DFT results

1. As for Si in the film (site 8, with 7 Ti and 1 Si as neighbours) at a contact of amorphous Ti0.50Si0.50 on Si, sample 1: r²SCAN (our DFT code, on VASP's structure) E_seg relative to the bulk -1.15 eV, change in electron barrier height (ΔΦ_B,n) 0.006 eV
2. C in a film-side void at the a-Ti0.50Si0.50/Si interface (sample 4, site 2, neighbors: 1 Ti): r²SCAN (VASP, relaxed, k points: 4) E_seg relative to the bulk -1.12 eV, change in electron barrier height (ΔΦ_B,n) 0.194 eV, dopant-induced volume change 12.4 Å³
3. In dopant occupying Si site 1 in layer 2 of an amorphous Ti0.33(Si,Ge)0.67 contact to Si0.5Ge0.5 (1 Ge and 3 Si nearest neighbors, sample 4): HSE06 + SOC E_seg relative to the bulk -1.26 eV, change in electron barrier height (ΔΦ_B,n) 0.230 eV
4. P_Si at the a-Ti0.33Si0.67/Si contact (plane 5, site 1, 4 Si neighbours, sample 1): r²SCAN (VASP, unrelaxed, k points: 2) E_seg relative to the bulk -0.33 eV, change in electron barrier height (ΔΦ_B,n) -1.014 eV
5. B for Si in plane 5 (site 2, with 4 Si as neighbours) at a contact of amorphous Ti0.50Si0.50 on Si, sample 10: r²SCAN (VASP, unrelaxed, k points: 4) E_seg relative to the bulk -0.36 eV, change in electron barrier height (ΔΦ_B,n) 1.118 eV
6. Ga for Ge in plane 3 (site 5, with 2 Ge and 2 Si as neighbours) at a contact of amorphous Ti0.50(Si,Ge)0.50 on Si0.5Ge0.5, wide sample 7: r²SCAN (VASP, relaxed, k points: 3) E_seg relative to the bulk -0.22 eV, change in electron barrier height (ΔΦ_B,n) 0.169 eV, dopant-induced volume change -2.00 Å³
7. As substituting for Ge in plane 2 (site 3, 1 Ge and 3 Si neighbors) at the a-Ti0.33(Si,Ge)0.67/Si0.5Ge0.5 interface, sample 3: HSE06 + SOC E_seg relative to the bulk -0.85 eV, change in electron barrier height (ΔΦ_B,n) -0.620 eV